{"formula": "hexagonal AlP", "sg": "P6̄m2, no. 187", "xc": "PET-OMat-S (machine-learned potential)", "remark": "doubtful: it includes the strain energy of another functional's geometry", "ΔH_f [eV atom⁻¹]": -0.14, "experimental value": "AlP (cubic, F-43m): formation enthalpy -164.4 kJ/mol (298 K)"}
{"formula": "Bi₃AsSeSTe₄", "case": "2D sheet", "xc": "DFT-PBEsol", "remark": "doubtful", "electron affinity (EA) [eV]": 4.41}
{"formula": "orthorhombic SnSeO₄", "sg": "Pnma, no. 62", "xc": "DFT-PBEsol", "lowest zone-center optical phonon frequency (negative if imaginary) [cm⁻¹]": 12.24}
{"formula": "tetragonal RbMoRuAs₂", "sg": "I4̄m2, no. 119", "case": "+1.6% axial strain in the [110] direction", "xc": "DFT-PBE", "average lateral strain [%]": -0.581}
{"formula": "monoclinic Li₂CoSi₂O₆", "sg": "C2/c, no. 15", "xc": "PBE+U", "magnetic moment per atom [μ_B/atom]": 0.27}
{"formula": "pyrite-type RuS2", "sg": "Pa-3", "xc": "DFT-PBEsol", "hole effective mass (harmonic mean over directions) [m_e]": 0.901}
{"formula": "tetragonal NdSn₂Pb", "sg": "P4/mmm, no. 123", "xc": "PET-OMat-S (machine-learned potential)", "shear modulus (VRH average) [GPa]": 13.35, "Hill Young's modulus E_H [GPa]": 36.77, "single-crystal elastic constant C11 [GPa]": 60.76, "single-crystal elastic constant C12 [GPa]": 41.65, "single-crystal elastic constant C13 [GPa]": 45.71, "single-crystal elastic constant C33 [GPa]": 60.73}
{"formula": "tetragonal Au₄NI", "sg": "I4̄m2, no. 119", "xc": "PET-MAD-S 1.6 (machine-learned potential)", "ΔH_f [eV atom⁻¹]": 0.56}